Relaxed structures from a DFT study of a Si vacancy near the interface of pseudomorphic Si0.5Ge0.5 on Si(001)

They can include metastable forms and reference structures, such as a clean host or a free molecule. Learned potentials proposed many of the starting structures, and made any amorphous part.

A periodic cell (Ge60Si179, charge -3, net moment 1 μB), relaxed in r2SCAN:
239
Lattice="12.174 0 0 0 12.174 0 0 0 33.1968" pbc="T T T"
Ge 7.908 0.596 0.694
Si 11.588 1.819 0.679
Si 3.044 3.024 0.735
Si 6.672 4.267 0.675
Ge 10.342 5.472 0.671
Ge 1.832 6.672 0.722
Si 5.465 7.967 0.692
Ge 9.115 9.164 0.705
Ge 0.627 10.312 0.704
Si 4.268 11.574 0.73
Ge 0.023 0.023 2.119
Si 3.651 1.209 2.12
Ge 7.248 2.453 2.115
Ge 10.993 3.629 2.108
Si 2.412 4.817 2.12
Ge 6.073 6.111 2.061
Ge 9.783 7.319 2.138
Si 1.225 8.499 2.134
Si 4.892 9.765 2.104
Si 8.478 10.962 2.134
Si 1.862 0.617 3.525
Si 5.443 1.793 3.528
Ge 9.123 3.045 3.533
Si 0.623 4.261 3.53
Ge 4.227 5.478 3.511
Ge 7.896 6.733 3.54
Si 11.633 7.883 3.53
Ge 3.055 9.152 3.521
Si 6.681 10.365 3.522
Ge 10.316 11.559 3.519
Si 6.078 0 4.914
Si 0.02 6.067 4.901
Si 3.645 7.308 4.915
Si 7.284 8.567 4.913
Ge 10.989 9.704 4.921
Si 2.464 11.007 4.918
Ge 9.72 1.214 5.005
Ge 1.219 2.43 4.954
Ge 4.86 3.62 4.957
Ge 8.493 4.875 4.98
Si 7.846 0.619 6.347
Ge 1.841 6.663 6.327
Ge 5.471 7.905 6.309
Ge 9.118 9.097 6.344
Ge 0.643 10.423 6.35
Si 4.265 11.599 6.294
Si 11.572 1.821 6.391
Si 3.032 3.058 6.379
Si 6.683 4.222 6.374
Ge 10.39 5.483 6.366
Si 7.26 2.417 7.74
Si 10.988 3.63 7.745
Ge 4.851 9.781 7.722
Ge 8.548 10.996 7.75
Si 0.005 0.043 7.802
Ge 3.652 1.218 7.762
Si 2.459 4.852 7.765
Ge 6.078 6.052 7.777
Si 9.714 7.284 7.78
Ge 1.2 8.526 7.756
Ge 9.128 3.02 9.103
Si 1.815 0.625 9.183
Si 5.477 1.868 9.168
Ge 0.626 4.244 9.179
Si 4.238 5.442 9.177
Si 7.917 6.698 9.15
Ge 11.524 7.908 9.203
Ge 3.032 9.156 9.201
Ge 6.698 10.371 9.178
Si 10.383 11.558 9.168
Ge 8.515 4.875 10.545
Ge 6.099 0.066 10.602
Ge 9.746 1.194 10.586
Si 1.263 2.421 10.598
Si 4.823 3.637 10.568
Si 0.035 6.082 10.587
Ge 3.654 7.265 10.606
Ge 7.31 8.5 10.598
Si 10.918 9.76 10.579
Si 2.396 11.001 10.56
Si 7.934 0.622 12.028
Ge 11.613 1.824 12.016
Si 3.041 3.042 12.002
Ge 6.661 4.227 11.977
Ge 10.375 5.499 11.975
Si 1.817 6.646 11.999
Si 5.48 7.891 11.999
Si 9.13 9.185 11.987
Ge 0.586 10.364 11.97
Ge 4.205 11.603 11.982
Si 3.62 1.239 13.403
Si 7.33 2.426 13.396
Si 2.43 4.854 13.399
Ge 6.05 6.082 13.437
Ge 9.717 7.35 13.401
Ge 1.216 8.487 13.387
Ge 4.856 9.725 13.38
Si 8.559 10.985 13.377
Si 12.159 12.156 13.422
Ge 10.982 3.686 13.463
Ge 1.815 0.559 14.825
Ge 5.475 1.827 14.791
Si 9.102 3.073 14.793
Si 0.651 4.337 14.843
Si 4.205 5.468 14.829
Si 7.914 6.67 14.795
Ge 6.724 10.379 14.775
Si 10.357 11.55 14.785
Ge 11.552 7.957 14.873
Ge 3.048 9.073 14.866
Ge 9.719 1.222 16.167
Ge 1.218 2.469 16.206
Si 4.866 3.672 16.187
Si 8.539 4.881 16.179
Ge 7.313 8.496 16.191
Si 6.054 12.165 16.209
Ge 0.127 6.161 16.341
Si 3.613 7.23 16.271
Si 10.976 9.816 16.252
Ge 2.319 10.86 16.352
Si 6.704 4.277 17.536
Si 7.875 0.595 17.563
Si 11.551 1.827 17.586
Si 3.078 3.063 17.584
Si 10.351 5.497 17.567
Si 5.461 7.892 17.555
Si 9.147 9.145 17.556
Si 4.256 11.529 17.587
Si 0.523 10.091 17.843
Si 1.892 6.963 17.866
Si 3.65 1.205 18.918
Si 7.296 2.442 18.904
Si 10.956 3.668 18.922
Si 2.461 4.916 18.904
Si 6.1 6.086 18.921
Si 9.794 7.344 18.926
Si 4.823 9.686 18.939
Si 8.505 10.952 18.922
Si 12.151 12.135 18.893
Si 11.752 8.079 20.035
Si 2.859 8.949 20.038
Si 1.806 0.578 20.255
Si 5.478 1.819 20.271
Si 9.125 3.053 20.269
Si 0.63 4.289 20.258
Si 4.281 5.462 20.29
Si 7.942 6.713 20.254
Si 6.672 10.323 20.262
Si 10.332 11.584 20.28
Si 0.021 6.205 21.507
Si 2.42 10.834 21.501
Si 9.721 1.228 21.632
Si 1.217 2.432 21.602
Si 4.886 3.641 21.638
Si 8.534 4.889 21.621
Si 3.651 7.332 21.574
Si 7.309 8.517 21.629
Si 10.966 9.712 21.563
Si 6.077 12.154 21.619
Si 10.398 5.519 22.922
Si 1.832 6.703 22.937
Si 0.608 10.341 22.932
Si 4.213 11.524 22.918
Si 7.899 0.603 22.986
Si 11.567 1.833 22.973
Si 3.04 3.036 22.975
Si 6.712 4.264 22.988
Si 5.469 7.907 22.964
Si 9.15 9.132 22.959
Si 3.644 1.188 24.307
Si 7.307 2.433 24.345
Si 10.967 3.68 24.31
Si 2.429 4.878 24.316
Si 6.087 6.091 24.337
Si 9.75 7.305 24.322
Si 1.217 8.522 24.311
Si 4.864 9.737 24.318
Si 8.527 10.947 24.332
Si 0.006 12.163 24.314
Si 1.824 0.606 25.686
Si 5.467 1.814 25.683
Si 9.145 3.051 25.687
Si 0.612 4.268 25.69
Si 4.255 5.475 25.688
Si 7.923 6.693 25.689
Si 11.573 7.917 25.689
Si 3.039 9.129 25.682
Si 6.691 10.344 25.685
Si 10.356 11.564 25.689
Si 1.219 2.438 27.049
Si 4.865 3.645 27.048
Si 3.647 7.304 27.049
Si 2.436 10.955 27.048
Si 9.749 1.22 27.051
Si 8.525 4.867 27.058
Si 0.001 6.092 27.058
Si 7.305 8.519 27.051
Si 10.959 9.739 27.057
Si 6.086 12.169 27.051
Si 7.914 0.61 28.411
Si 11.573 1.827 28.419
Si 3.043 3.045 28.419
Si 6.694 4.252 28.415
Si 10.35 5.477 28.422
Si 1.827 6.7 28.423
Si 5.476 7.905 28.41
Si 9.128 9.133 28.419
Si 0.614 10.352 28.417
Si 4.259 11.564 28.415
Si 0.013 0.004 29.785
Si 3.651 1.216 29.783
Si 7.3 2.427 29.786
Si 10.962 3.65 29.787
Si 2.439 4.873 29.785
Si 6.079 6.078 29.78
Si 9.731 7.303 29.783
Si 1.22 8.531 29.785
Si 4.869 9.732 29.771
Si 8.521 10.962 29.783
Si 9.131 3.036 31.146
Si 0.62 4.254 31.149
Si 7.899 6.695 31.147
Si 11.561 7.919 31.137
Si 3.051 9.133 31.15
Si 6.686 10.35 31.14
Si 10.356 11.573 31.139
Si 1.838 0.606 31.163
Si 5.468 1.827 31.155
Si 4.261 5.478 31.162
Si 9.767 1.221 32.513
Si 1.236 2.435 32.529
Si 4.847 3.645 32.533
Si 8.485 4.854 32.499
Si 0.006 6.091 32.483
Si 3.669 7.317 32.519
Si 7.278 8.523 32.505
Si 10.956 9.746 32.492
Si 2.474 10.958 32.525
Si 6.056 12.163 32.509

A periodic cell (Ge60Si179, charge -2), relaxed in r2SCAN:
239
Lattice="12.174 0 0 0 12.174 0 0 0 33.1968" pbc="T T T"
Ge 7.901 0.594 0.695
Si 11.581 1.816 0.679
Si 3.035 3.023 0.735
Si 6.665 4.264 0.677
Ge 10.335 5.468 0.67
Ge 1.823 6.67 0.718
Si 5.456 7.963 0.694
Ge 9.106 9.158 0.705
Ge 0.617 10.309 0.703
Si 4.26 11.571 0.731
Ge 0.025 0.022 2.119
Si 3.653 1.211 2.12
Ge 7.251 2.454 2.116
Ge 10.996 3.629 2.107
Si 2.414 4.82 2.12
Ge 6.075 6.111 2.063
Ge 9.785 7.317 2.136
Si 1.228 8.499 2.131
Si 4.893 9.765 2.106
Si 8.481 10.962 2.133
Si 1.867 0.617 3.526
Si 5.448 1.796 3.53
Ge 9.129 3.046 3.533
Si 0.629 4.261 3.531
Ge 4.232 5.48 3.512
Ge 7.902 6.735 3.54
Si 11.637 7.883 3.528
Ge 3.059 9.152 3.521
Si 6.686 10.368 3.522
Ge 10.32 11.56 3.518
Si 6.092 0.006 4.917
Si 0.034 6.072 4.902
Si 3.66 7.313 4.917
Si 7.298 8.573 4.913
Ge 11.004 9.708 4.92
Si 2.478 11.011 4.921
Ge 9.735 1.218 5.005
Ge 1.236 2.434 4.957
Ge 4.874 3.627 4.958
Ge 8.508 4.88 4.979
Si 7.864 0.627 6.348
Ge 1.857 6.669 6.328
Ge 5.489 7.915 6.309
Ge 9.136 9.105 6.343
Si 4.281 11.605 6.298
Si 11.59 1.824 6.391
Si 3.053 3.062 6.383
Si 6.7 4.23 6.373
Ge 10.407 5.487 6.364
Ge 0.659 10.426 6.351
Si 7.285 2.429 7.741
Si 11.012 3.638 7.745
Ge 4.879 9.791 7.727
Si 0.031 0.05 7.804
Ge 3.683 1.226 7.77
Si 2.484 4.861 7.765
Ge 6.108 6.067 7.775
Si 9.742 7.294 7.777
Ge 1.227 8.535 7.758
Ge 8.575 11.006 7.751
Ge 9.154 3.034 9.105
Si 1.844 0.631 9.185
Si 5.514 1.874 9.177
Ge 0.652 4.252 9.179
Si 4.269 5.459 9.169
Si 7.95 6.71 9.151
Ge 11.551 7.917 9.202
Ge 3.061 9.165 9.203
Ge 6.731 10.382 9.182
Si 10.41 11.571 9.174
Ge 8.556 4.893 10.549
Ge 6.151 0.076 10.617
Ge 9.778 1.214 10.589
Si 1.293 2.432 10.597
Si 4.866 3.66 10.557
Si 0.069 6.094 10.586
Ge 3.694 7.278 10.607
Ge 7.354 8.514 10.602
Si 10.953 9.771 10.58
Si 2.437 11.013 10.565
Ge 11.641 1.848 12.021
Si 3.082 3.068 11.979
Ge 6.703 4.241 11.974
Ge 10.416 5.518 11.986
Si 1.853 6.661 11.996
Si 5.526 7.901 11.998
Si 9.174 9.199 12
Ge 0.622 10.379 11.968
Ge 4.254 11.613 11.985
Si 7.99 0.629 12.055
Si 0.017 0.001 13.412
Si 3.683 1.281 13.371
Si 7.376 2.449 13.4
Si 2.469 4.868 13.39
Ge 6.103 6.094 13.437
Ge 9.762 7.368 13.42
Ge 1.263 8.505 13.383
Ge 4.923 9.736 13.383
Si 8.632 10.99 13.416
Ge 11.025 3.712 13.481
Ge 1.858 0.64 14.752
Ge 5.522 1.847 14.79
Si 9.143 3.093 14.808
Si 4.252 5.466 14.809
Si 7.959 6.683 14.814
Ge 3.101 9.098 14.849
Ge 6.788 10.385 14.8
Si 10.443 11.545 14.84
Si 0.702 4.365 14.857
Ge 11.609 7.984 14.887
Si 6.108 0.014 16.207
Ge 9.754 1.233 16.174
Ge 1.247 2.486 16.204
Si 4.901 3.683 16.192
Si 8.581 4.9 16.204
Si 3.703 7.244 16.231
Ge 7.394 8.507 16.228
Ge 2.439 10.988 16.231
Si 11.113 9.811 16.335
Ge 0.164 6.192 16.36
Si 7.91 0.602 17.57
Si 11.571 1.854 17.585
Si 3.105 3.052 17.581
Si 6.732 4.292 17.551
Si 10.397 5.52 17.603
Si 5.503 7.922 17.565
Si 9.241 9.156 17.605
Si 4.314 11.547 17.57
Si 2.016 6.908 17.834
Si 0.793 10.262 17.807
Si 12.153 0.005 18.904
Si 3.645 1.192 18.919
Si 7.3 2.441 18.91
Si 10.968 3.673 18.941
Si 2.495 4.879 18.928
Si 6.133 6.107 18.933
Si 4.582 9.626 18.906
Si 8.449 10.929 18.934
Si 9.929 7.373 18.988
Si 2.151 8.816 19.625
Si 6.526 10.273 20.208
Si 1.789 0.598 20.282
Si 5.466 1.811 20.271
Si 9.124 3.045 20.278
Si 0.634 4.288 20.283
Si 4.292 5.476 20.311
Si 7.995 6.73 20.265
Si 11.87 8.012 20.299
Si 10.309 11.546 20.272
Si 3.448 7.381 21.415
Si 2.286 10.755 21.402
Si 9.701 1.198 21.628
Si 1.196 2.436 21.625
Si 4.863 3.63 21.639
Si 8.507 4.874 21.63
Si 12.157 6.102 21.649
Si 7.231 8.51 21.607
Si 10.918 9.71 21.633
Si 6.02 12.115 21.593
Si 4.121 11.459 22.84
Si 5.321 7.9 22.855
Si 7.853 0.575 22.962
Si 11.534 1.817 22.982
Si 3.019 3.026 22.987
Si 6.675 4.252 22.988
Si 10.328 5.467 22.988
Si 1.827 6.665 22.976
Si 9.066 9.12 22.964
Si 0.565 10.356 22.968
Si 3.596 1.138 24.268
Si 7.27 2.409 24.332
Si 10.923 3.639 24.348
Si 6.005 6.106 24.28
Si 9.693 7.299 24.331
Si 1.181 8.508 24.312
Si 4.806 9.713 24.275
Si 8.478 10.941 24.337
Si 12.139 12.164 24.345
Si 2.411 4.852 24.351
Si 1.795 0.598 25.692
Si 5.421 1.78 25.654
Si 9.095 3.019 25.701
Si 0.579 4.248 25.705
Si 4.234 5.461 25.698
Si 7.847 6.69 25.663
Si 11.531 7.907 25.686
Si 3.004 9.117 25.677
Si 6.632 10.326 25.663
Si 10.307 11.555 25.698
Si 4.84 3.617 27.037
Si 8.473 4.861 27.039
Si 3.618 7.295 27.048
Si 7.26 8.511 27.04
Si 2.407 10.943 27.048
Si 6.046 12.152 27.04
Si 9.708 1.202 27.071
Si 1.194 2.425 27.062
Si 12.139 6.083 27.057
Si 10.924 9.729 27.058
Si 7.871 0.591 28.415
Si 11.544 1.813 28.424
Si 3.022 3.036 28.42
Si 6.662 4.232 28.412
Si 10.307 5.469 28.409
Si 1.797 6.692 28.42
Si 5.443 7.897 28.412
Si 9.089 9.121 28.412
Si 0.584 10.343 28.415
Si 4.229 11.554 28.416
Si 3.631 1.209 29.784
Si 7.277 2.415 29.789
Si 10.935 3.646 29.78
Si 2.42 4.868 29.783
Si 6.055 6.067 29.773
Si 9.703 7.295 29.777
Si 1.197 8.524 29.783
Si 4.847 9.726 29.773
Si 8.494 10.949 29.784
Si 12.166 12.167 29.788
Si 9.112 3.027 31.144
Si 0.599 4.25 31.142
Si 7.876 6.684 31.143
Si 11.538 7.911 31.132
Si 3.03 9.128 31.149
Si 6.665 10.34 31.144
Si 10.335 11.563 31.138
Si 1.82 0.6 31.163
Si 5.448 1.82 31.159
Si 4.242 5.474 31.16
Si 9.757 1.215 32.513
Si 1.225 2.433 32.526
Si 4.836 3.645 32.534
Si 8.475 4.848 32.498
Si 12.168 6.088 32.48
Si 3.659 7.315 32.518
Si 7.266 8.515 32.506
Si 10.943 9.74 32.493
Si 2.463 10.955 32.526
Si 6.047 12.16 32.511

A periodic cell (Ge60Si179, charge -2), relaxed in r2SCAN:
239
Lattice="12.174 0 0 0 12.174 0 0 0 33.1968" pbc="T T T"
Ge 7.909 0.59 0.695
Si 11.591 1.813 0.678
Si 3.046 3.017 0.733
Si 6.675 4.26 0.675
Ge 10.345 5.466 0.671
Ge 1.833 6.666 0.719
Si 5.465 7.958 0.692
Ge 9.115 9.157 0.705
Ge 0.627 10.307 0.705
Si 4.268 11.567 0.73
Ge 0.021 0.019 2.12
Si 3.65 1.205 2.12
Ge 7.25 2.45 2.116
Ge 10.995 3.625 2.106
Si 2.414 4.814 2.118
Ge 6.075 6.107 2.061
Ge 9.785 7.315 2.137
Si 1.227 8.495 2.132
Si 4.891 9.76 2.104
Si 8.479 10.959 2.134
Si 1.856 0.623 3.526
Si 5.44 1.798 3.527
Ge 9.123 3.049 3.532
Si 0.622 4.266 3.529
Ge 4.225 5.483 3.509
Ge 7.896 6.738 3.538
Si 11.631 7.889 3.53
Ge 3.052 9.158 3.52
Si 6.677 10.37 3.521
Ge 10.312 11.563 3.521
Si 6.072 0.008 4.915
Si 0.019 6.075 4.901
Si 3.642 7.315 4.914
Si 7.282 8.575 4.912
Ge 10.988 9.712 4.924
Si 2.458 11.016 4.92
Ge 9.715 1.222 5.007
Ge 1.213 2.439 4.958
Ge 4.856 3.628 4.955
Ge 8.492 4.883 4.978
Si 7.837 0.634 6.348
Ge 1.836 6.681 6.328
Ge 5.466 7.922 6.305
Ge 9.113 9.113 6.345
Si 4.254 11.618 6.295
Si 11.561 1.839 6.396
Si 3.027 3.074 6.379
Si 6.677 4.238 6.367
Ge 10.387 5.497 6.364
Ge 0.636 10.441 6.356
Si 7.248 2.437 7.738
Ge 4.839 9.799 7.716
Si 12.172 0.068 7.81
Ge 3.644 1.24 7.767
Si 10.973 3.65 7.754
Si 2.453 4.87 7.764
Ge 6.073 6.071 7.769
Si 9.713 7.3 7.777
Ge 1.195 8.546 7.759
Ge 8.542 11.014 7.752
Ge 9.103 3.049 9.111
Si 7.912 6.715 9.142
Si 1.807 0.659 9.194
Si 5.467 1.902 9.172
Ge 0.617 4.271 9.18
Si 4.232 5.473 9.17
Ge 11.516 7.933 9.204
Ge 3.025 9.181 9.203
Ge 6.682 10.394 9.169
Si 10.371 11.591 9.176
Ge 6.093 0.095 10.59
Ge 9.733 1.233 10.595
Si 1.256 2.462 10.613
Si 4.811 3.68 10.572
Ge 8.479 4.901 10.562
Si 0.024 6.108 10.589
Ge 3.643 7.29 10.606
Ge 7.299 8.52 10.577
Si 10.91 9.79 10.579
Si 2.39 11.031 10.562
Si 7.914 0.658 12.029
Ge 11.598 1.878 12.027
Si 3.031 3.118 12.014
Ge 6.617 4.281 12.018
Ge 10.355 5.516 11.964
Si 1.804 6.681 12.004
Si 5.479 7.912 11.989
Si 9.108 9.213 11.967
Ge 0.58 10.398 11.971
Ge 4.204 11.645 11.974
Ge 4.876 9.758 13.347
Si 12.155 0.029 13.411
Si 3.633 1.307 13.374
Si 7.307 2.461 13.403
Si 2.403 4.919 13.447
Ge 9.671 7.367 13.362
Ge 1.2 8.519 13.389
Si 8.549 11.013 13.366
Ge 10.977 3.741 13.492
Ge 5.969 6.138 13.504
Ge 1.818 0.687 14.773
Ge 5.45 1.893 14.812
Si 9.089 3.085 14.791
Si 7.892 6.684 14.792
Ge 11.511 7.919 14.826
Ge 3.077 9.108 14.82
Ge 6.726 10.403 14.778
Si 10.352 11.572 14.765
Si 0.619 4.439 14.905
Si 4.094 5.606 14.956
Si 6.065 0.035 16.2
Ge 9.728 1.23 16.159
Ge 1.208 2.545 16.222
Si 4.805 3.746 16.213
Si 8.499 4.877 16.171
Ge 7.324 8.511 16.195
Si 10.974 9.794 16.171
Ge 2.414 10.988 16.192
Ge 0.137 6.281 16.449
Si 3.432 7.403 16.451
Si 6.673 4.29 17.538
Si 10.336 5.433 17.526
Si 5.446 7.929 17.546
Si 7.894 0.595 17.558
Si 11.584 1.753 17.579
Si 3.007 3.238 17.636
Si 9.191 9.114 17.555
Si 0.686 10.058 17.551
Si 4.262 11.608 17.572
Si 1.552 7.684 18.326
Si 0.057 12.006 18.847
Si 3.632 1.3 18.902
Si 7.296 2.442 18.894
Si 10.968 3.61 18.911
Si 2.341 5.175 18.946
Si 6.066 6.101 18.921
Si 9.769 7.25 18.909
Si 4.879 9.747 18.921
Si 8.541 10.931 18.902
Si 11.77 7.76 20.051
Si 2.989 8.921 20.059
Si 1.836 0.534 20.23
Si 10.398 11.497 20.237
Si 5.483 1.812 20.265
Si 9.14 3.006 20.259
Si 0.638 4.218 20.267
Si 4.255 5.444 20.29
Si 7.923 6.675 20.253
Si 6.72 10.321 20.262
Si 11.057 9.596 21.481
Si 2.441 10.799 21.484
Si 9.761 1.157 21.598
Si 1.223 2.364 21.595
Si 4.886 3.623 21.633
Si 8.531 4.84 21.616
Si 12.171 6.036 21.609
Si 3.691 7.288 21.614
Si 7.326 8.49 21.622
Si 6.099 12.143 21.608
Si 9.209 9.071 22.909
Si 0.632 10.28 22.91
Si 4.244 11.476 22.903
Si 7.933 0.563 22.966
Si 11.576 1.779 22.968
Si 3.046 2.99 22.962
Si 6.714 4.223 22.985
Si 10.359 5.439 22.98
Si 1.843 6.654 22.95
Si 5.502 7.882 22.986
Si 3.655 1.142 24.29
Si 7.329 2.389 24.333
Si 10.966 3.608 24.332
Si 2.444 4.828 24.32
Si 6.105 6.052 24.343
Si 9.754 7.268 24.331
Si 1.233 8.478 24.313
Si 4.886 9.707 24.327
Si 8.566 10.895 24.295
Si 0.017 12.107 24.298
Si 1.834 0.562 25.671
Si 5.483 1.77 25.665
Si 9.147 3.001 25.703
Si 0.62 4.228 25.69
Si 4.269 5.436 25.688
Si 7.93 6.664 25.7
Si 11.582 7.881 25.689
Si 3.054 9.095 25.682
Si 6.727 10.309 25.671
Si 10.369 11.521 25.68
Si 1.231 2.396 27.042
Si 4.88 3.602 27.04
Si 3.658 7.268 27.047
Si 2.446 10.922 27.046
Si 6.109 12.134 27.04
Si 9.759 1.173 27.056
Si 8.537 4.833 27.06
Si 0.011 6.056 27.056
Si 7.313 8.49 27.055
Si 10.967 9.705 27.058
Si 7.922 0.578 28.415
Si 11.583 1.796 28.417
Si 3.054 3.012 28.41
Si 6.702 4.222 28.414
Si 10.359 5.45 28.424
Si 1.835 6.672 28.42
Si 5.481 7.88 28.411
Si 9.135 9.106 28.422
Si 0.622 10.325 28.415
Si 4.275 11.535 28.405
Si 3.663 1.189 29.776
Si 7.31 2.402 29.787
Si 10.972 3.623 29.785
Si 2.449 4.845 29.778
Si 6.086 6.053 29.776
Si 9.738 7.278 29.785
Si 1.226 8.506 29.783
Si 4.875 9.709 29.77
Si 8.527 10.936 29.788
Si 0.022 12.152 29.786
Si 9.138 3.019 31.145
Si 0.628 4.236 31.145
Si 7.902 6.676 31.146
Si 11.566 7.901 31.137
Si 3.054 9.116 31.147
Si 6.688 10.33 31.142
Si 10.362 11.556 31.14
Si 1.847 0.587 31.158
Si 5.473 1.809 31.153
Si 4.265 5.46 31.157
Si 9.771 1.206 32.514
Si 1.243 2.419 32.527
Si 4.852 3.632 32.531
Si 8.491 4.839 32.499
Si 0.011 6.075 32.481
Si 3.673 7.302 32.516
Si 7.281 8.507 32.507
Si 10.959 9.732 32.494
Si 2.477 10.943 32.525
Si 6.06 12.149 32.51
